Calculated properties

| compound | symmetry | case | theory | result |
|---|---|---|---|---|
| Cd₂HfTiO₆ | I4/m, No. 87 | - | vdW-DF-cx | hole effective mass (harmonic mean over directions) 2.467 m₀ |
| Cd₃MnSe₄ | Pmm2, No. 25 | - | DFT-PBE | hole effective mass (harmonic mean over directions) 0.315 m₀; highest spin magnetic moment among all atomic sites 4.566 μB |
| ordered WSe₁.₅S₀.₅ | Cm, No. 8 | -1.5% biaxial strain in the (100) plane | r2SCAN+rVV10 | hole effective mass (harmonic mean over directions) 0.902 m₀; E_strain 7.456 meV per atom; avg. in-plane stress (+ = tension) -4.002 GPa |
| CdZnSSe | P3m1, No. 156 | on the lattice of MgZnSSe | rSCAN | hole effective mass (harmonic mean over directions) 0.395 m₀ |